Computed values

r²SCAN gives AgBiOSe [No. 29] an occupation n_4d per Ag atom of 9.8, a barycentre of the filled part of the Ag 4d band referenced to the valence band edge E_v of -3.78 eV, an occupation n_6s per Bi atom of 1.8, a barycentre of the filled part of the Bi 6s band referenced to the valence band edge E_v of -9.70 eV, an occupation n_6p per Bi atom of 1.5 and a barycentre of the filled part of the Bi 6p band referenced to the valence band edge E_v of -4.33 eV. r²SCAN gives YFe2B2C [I4/mmm] an occupation n_2p per C atom of 3.3 and a normalized first moment of the occupied C 2p projected density of states about E_F of -4.89 eV. r2SCAN+rVV10 predicts that Sr6Cu3P5 [No. 105] has an occupation n_3d per Cu atom of 9.8, a barycentre of the filled part of the Cu 3d band referenced to the valence band edge E_v of -2.21 eV, an occupation n_3p per P atom of 4.8 and a barycentre of the filled part of the P 3p band referenced to the valence band edge E_v of -1.55 eV. r²SCAN predicts that Zr2Ru3Sb2 [No. 160] has an occupation n_5p per Sb atom of 3.4 and a barycentre of the filled part of the Sb 5p band referenced to the valence band edge E_v of -4.33 eV. r²SCAN predicts that Cs4YAc3O8 [No. 166] has an occupation n_5p per Cs atom of 5.9, a barycentre of the filled part of the Cs 5p band referenced to the valence band edge E_v of -8.29 eV, an occupation n_4d per Y atom of 1.2, a barycentre of the filled part of the Y 4d band referenced to the valence band edge E_v of -1.52 eV, an occupation n_6d per Ac atom of 1.2 and a barycentre of the filled part of the Ac 6d band referenced to the valence band edge E_v of -1.66 eV. r2SCAN+rVV10 predicts that AuNb2Te4 [No. 156] has an occupation n_5d per Au atom of 9.7, a normalized first moment of the occupied Au 5d projected density of states about E_F of -4.24 eV, an occupation n_4d per Nb atom of 4.4, a normalized first moment of the occupied Nb 4d projected density of states about E_F of -2.17 eV, an occupation n_5s per Te atom of 1.7 and a normalized first moment of the occupied Te 5s projected density of states about E_F of -11.51 eV. r2SCAN+rVV10 gives RbKAgAs [No. 40] an occupation n_4p per Rb atom of 6.0, a barycentre of the filled part of the Rb 4p band referenced to the valence band edge E_v of -11.79 eV, an occupation n_3p per K atom of 6.0, a barycentre of the filled part of the K 3p band referenced to the valence band edge E_v of -14.71 eV, an occupation n_4d per Ag atom of 9.8 and a barycentre of the filled part of the Ag 4d band referenced to the valence band edge E_v of -3.95 eV. r2SCAN+U predicts that La2CoSnO6 [No. 12] has an occupation n_5s per Sn atom of 0.6, a barycentre of the filled part of the Sn 5s band referenced to the valence band edge E_v of -7.12 eV, an occupation n_5p per Sn atom of 0.8, a barycentre of the filled part of the Sn 5p band referenced to the valence band edge E_v of -4.52 eV, an occupation n_2p per O atom of 5.0 and a barycentre of the filled part of the O 2p band referenced to the valence band edge E_v of -2.77 eV. r²SCAN predicts that La2Ag2Sn [No. 127] has an occupation n_5s per Sn atom of 1.5, a normalized first moment of the occupied Sn 5s projected density of states about E_F of -7.21 eV, an occupation n_5p per Sn atom of 3.1 and a normalized first moment of the occupied Sn 5p projected density of states about E_F of -1.85 eV. r2SCAN+rVV10 gives Cs2Cu2PaS4 [C2/m] an occupation n_5p per Cs atom of 5.9, a barycentre of the filled part of the Cs 5p band referenced to the valence band edge E_v of -10.38 eV, an occupation n_3d per Cu atom of 9.7, a barycentre of the filled part of the Cu 3d band referenced to the valence band edge E_v of -3.29 eV, an occupation n_6d per Pa atom of 2.7 and an occupation n_5f per Pa atom of 1.8. r²SCAN predicts that Rb2GdF5 [No. 62] has an occupation n_2p per F atom of 5.7 and a barycentre of the filled part of the F 2p band referenced to the valence band edge E_v of -1.25 eV. r2SCAN+rVV10 predicts that RbPaAt6 [No. 12] has an occupation n_6p per At atom of 5.1 and a barycentre of the filled part of the At 6p band referenced to the valence band edge E_v of -1.71 eV. r²SCAN gives Ba2MgAu6Si [No. 166] an occupation n_5p per Ba atom of 6.0, a normalized first moment of the occupied Ba 5p projected density of states about E_F of -14.23 eV, an occupation n_5d per Au atom of 9.8, a normalized first moment of the occupied Au 5d projected density of states about E_F of -4.81 eV, an occupation n_3p per Si atom of 3.3 and a normalized first moment of the occupied Si 3p projected density of states about E_F of -4.26 eV. r²SCAN gives MgNiB4 [Pbam] an occupation n_3d per Ni atom of 8.6, a normalized first moment of the occupied Ni 3d projected density of states about E_F of -3.18 eV, an occupation n_2p per B atom of 2.8 and a normalized first moment of the occupied B 2p projected density of states about E_F of -4.88 eV. r2SCAN+rVV10 predicts that Tl3LaY2Se6 [No. 12] has an occupation n_6s per Tl atom of 1.9, a barycentre of the filled part of the Tl 6s band referenced to the valence band edge E_v of -4.82 eV, an occupation n_6p per Tl atom of 0.9, an occupation n_5d per La atom of 1.8, an occupation n_4f per La atom of 0.2 and a barycentre of the filled part of the La 4f band referenced to the valence band edge E_v of -1.78 eV. r²SCAN gives LaNiZnSn2 [No. 129] an occupation n_3d per Zn atom of 10, a normalized first moment of the occupied Zn 3d projected density of states about E_F of -7.75 eV, an occupation n_5s per Sn atom of 1.4, a normalized first moment of the occupied Sn 5s projected density of states about E_F of -7.83 eV, an occupation n_5p per Sn atom of 3.1 and a normalized first moment of the occupied Sn 5p projected density of states about E_F of -2.97 eV.